DFT results

| crystal | symmetry | system | theory | remark | result |
|---|---|---|---|---|---|
| Cu1 In1 S1 Se1 | Cc, No. 9 | N-for-Se substitution | r2SCAN with HSE06 band edges | - | transition level above valence band (0/-1) 0.05 eV; transition level below conduction band (0/-1) 0.95 eV |
| In1 S6 Sc3 | R3, No. 146 | In antisite on the Sc site, Wyck. 3a, frac. coords. 0 0 0 | r2SCAN with HSE06 band edges | further charges may be stable | transition level above valence band (+4/0) 0.10 eV; transition level below conduction band (+4/0) 2.30 eV |
| Ga1 Se2 | P1, No. 1 | Se vacancy defect, Wyck. 1a, frac. coords. 0.5 0.89 0.24 | HSE06 | From another starting structure this defect rearranged the whole cell, so a lower form exists, its energies are upper limits, and its levels may be wrong | transition level above valence band (0/-1) 1.18 eV; transition level below conduction band (0/-1) 0.42 eV |
| K2NiF4-type rubidium tetrachlorocadmate | - | H interstitial | DD-RSH-CAM | - | transition level above valence band (+1/-1) 4.74 eV; transition level below conduction band (+1/-1) 2.24 eV |
| monoclinic zirconium(IV) oxide | - | defect pair of a Cl-for-O substitution and a N-for-O substitution | PBE0 | the host may rearrange around Cl_O–N_O(+2) | transition level above valence band (+3/+2) 2.16 eV; transition level above valence band (+2/0) 2.25 eV |
| 2H-silver aluminium oxide | - | Be-for-Al substitution | r2SCAN with HSE06 band edges | further charges may be stable | transition level above valence band (0/-1) 0.56 eV; transition level below conduction band (0/-1) 2.29 eV |
| α-Al2O3 | R-3c | Cl on O's site next to N on O's site | PBE0 | - | transition level above valence band (+2/+1) 1.49 eV; transition level above valence band (+1/0) 3.02 eV |
| As1 P1 Sn1 Zn1 | I212121, No. 24 | Al-for-Sn substitution | HSE06 | - | transition level above valence band (0/-1) 0.02 eV; transition level below conduction band (0/-1) 1.12 eV |
| O9 Ta2 Te2 | P21/c, No. 14 | Ta antisite on the Te site, on the 4e position, fractional coordinates 0.46, 0.06, 0.83 | r2SCAN with HSE06 band edges | - | transition level above valence band (+1/0) 3.14 eV; transition level below conduction band (+1/0) 1.53 eV; transition level above valence band (-2/-3) 3.93 eV; transition level below conduction band (-2/-3) 0.74 eV |
| Ba1 O6 Pd1 Te1 | P312, No. 149 | Te antisite on the Pd site | HSE06 | further charges may be stable | transition level above valence band (+2/0) 2.24 eV; transition level below conduction band (+2/0) 1.08 eV |
| wurtz-stannite Ag2CdSiS4 | - | F-for-S substitution, Wyck. 2a, frac. coords. 0 0.39 0.87 | r2SCAN with HSE06 band edges | - | transition level above valence band (+1/-1) 1.57 eV; transition level below conduction band (+1/-1) 0.63 eV |
| rutile hafnium(IV) oxide | P42/mnm, No. 136 | Ta-for-Hf substitution | HSE06 | - | transition level above valence band (+1/0) 4.37 eV; transition level below conduction band (+1/0) 1.26 eV; transition level above valence band (0/-1) 5.14 eV; transition level below conduction band (0/-1) 0.49 eV; transition level above valence band (-1/-2) 5.24 eV; transition level below conduction band (-1/-2) 0.40 eV |
| Ba4 Nb2 O12 Te1 | R3m, No. 160 | N-for-O substitution, Wyckoff site 9b, x = 0.17, y = 0.83, z = 0.33 | r2SCAN with HSE06 band edges | - | transition level above valence band (+3/+2) 0.28 eV; transition level below conduction band (+3/+2) 4.15 eV; transition level above valence band (+2/+1) 1.05 eV; transition level below conduction band (+2/+1) 3.38 eV; transition level above valence band (+1/0) 1.30 eV; transition level below conduction band (+1/0) 3.13 eV |
| Se2 Te1 | R-3m, No. 166 | F-for-Se substitution | r2SCAN+rVV10 with HSE06 band edges | - | transition level above valence band (+1/0) 0.41 eV; transition level below conduction band (+1/0) 0.00 eV |
| defect chalcopyrite CdAl2Te4 | I-4 | F on Te's site | HSE06 | - | transition level above valence band (+1/-1) 1.54 eV; transition level below conduction band (+1/-1) 1.03 eV |
| stibioclaudetite (SbAsO3) | - | native As interstitial | HSE06 | further charges may be stable | transition level above valence band (+3/+1) 1.83 eV; transition level below conduction band (+3/+1) 2.67 eV; transition level above valence band (+1/0) 1.99 eV; transition level below conduction band (+1/0) 2.51 eV; transition level above valence band (0/-1) 2.93 eV; transition level below conduction band (0/-1) 1.56 eV |
| MgGa2O4 | P4122 | O vacancy, site 8d at 0.01 0.26 0.75 | r2SCAN with HSE06 band edges | further charges may be stable | transition level above valence band (+2/+1) 2.81 eV; transition level below conduction band (+2/+1) 1.94 eV; transition level above valence band (+1/0) 2.89 eV; transition level below conduction band (+1/0) 1.87 eV |
| YCuOSe | P4/nmm | F on Se's site | r2SCAN with HSE06 band edges | further charges may be stable | transition level above valence band (+1/-1) 1.09 eV; transition level below conduction band (+1/-1) 1.33 eV |
| CuAuGa2O4 | P-6m2 | Cu vacancy | HSE06 | - | transition level above valence band (0/-1) 0.06 eV; transition level below conduction band (0/-1) 1.43 eV |
| cubic double perovskite strontium aluminum niobate | - | Al antisite on the Nb site | r2SCAN with HSE06 band edges | - | transition level above valence band (-1/-2) 1.23 eV; transition level below conduction band (-1/-2) 3.28 eV |
| Si (elemental silicon) | - | defect pair of substitutional Al and a Ni interstitial | r2SCAN | - | transition level above valence band (0/-1) 0.39 eV |
| rhombohedral tetraaluminium tricarbide | - | Si-for-Al substitution, Wyckoff 6c, x = 0, y = 0, z = 0.13 | r2SCAN with HSE06 band edges | further charges may be stable | transition level above valence band (+1/0) 2.14 eV; transition level below conduction band (+1/0) 0.02 eV |
| Bi7Nb3O18 | P1 | interstitial H | DD-RSH-CAM | - | transition level above valence band (+1/0) 3.33 eV; transition level below conduction band (+1/0) 0.50 eV; transition level above valence band (0/-1) 3.49 eV; transition level below conduction band (0/-1) 0.35 eV |
| Ga3 In1 N4 | P-43m, No. 215 | native Ga interstitial | r2SCAN with HSE06 band edges | further charges may be stable | transition level above valence band (+3/+2) 1.99 eV; transition level below conduction band (+3/+2) 0.15 eV; transition level above valence band (+2/+1) 2.08 eV; transition level below conduction band (+2/+1) 0.06 eV; transition level above valence band (+1/0) 2.13 eV; transition level below conduction band (+1/0) 0.02 eV |
| Cs2ZrF6 (caesium hexafluorozirconate) | P-3m1, No. 164 | Sc-for-Zr substitution | DD-RSH-CAM | further charges may be stable | transition level above valence band (0/-1) 4.76 eV; transition level below conduction band (0/-1) 8.54 eV |
| Be1 Hg1 S2 | I-42d, No. 122 | S vacancy defect | HSE06 | - | transition level above valence band (+2/0) 1.14 eV; transition level below conduction band (+2/0) 1.36 eV |
| Ga4 Sb2 Se1 Sn1 | I-42m, No. 121 | C-for-Sb substitution | HSE06 | - | transition level above valence band (0/-1) 0.02 eV; transition level below conduction band (0/-1) 0.65 eV |
| Zn2BeO3 | Imm2 | N on O's site, site 4d at 0 0.15 0.21 | HSE06 | - | transition level above valence band (0/-1) 1.90 eV; transition level below conduction band (0/-1) 1.67 eV |
| Ag2GaBS4 | I-4 | S on Ga's site | r2SCAN with HSE06 band edges | - | transition level above valence band (-2/-3) 1.96 eV; transition level below conduction band (-2/-3) 0.86 eV |
| Al1 Cu2 Ga1 S2 Se2 | C2, No. 5 | Mn-for-Cu substitution, Wyck. 2a, frac. coords. 0 0 0 | r2SCAN with HSE06 band edges | - | transition level above valence band (+1/0) 2.13 eV; transition level below conduction band (+1/0) 0.04 eV |
| C (carbon) | Fd-3m, No. 227 | defect pair of substitutional Sn and a native C interstitial | r2SCAN | Sn_C–C_i(+2) may not be converged; Sn_C–C_i(+1) may not be converged; at or just beyond a band edge in HSE06 | transition level above valence band (+2/+1) -0.44 eV |
| La4Si2O7Se3 | I41/amd | Se on O's site, site 8e at 0 0.25 0.14 | HSE06 | - | transition level above valence band (0/-2) 3.18 eV; transition level below conduction band (0/-2) 0.15 eV |